At the DFT-HSE06 level, Rb2InGe4As7 (Cm) shows a computed least direct gap of 0.89 eV. At the DFT-r2SCAN level, the (011) face of orthorhombic Sc2Ge3 (scandium germanide) (Immm, orthorhombic) shows a work function of 4.16 eV. According to Meep, on r2SCAN with the gap of HSE06, Ga2SiTe (I-42d) has a wire-grid extinction ratio at 193 nm of 15.9 dB and a wire-grid transmittance at 193 nm of 34 %. At the DFT-r2SCAN level, tetragonal Ti2Si (titanium silicide) (I4/mcm, tetragonal) shows a phonon-limited resistivity at 300 K along the best direction in r2SCAN, with any correction for spin-orbit coupling of 17.09 μΩ cm.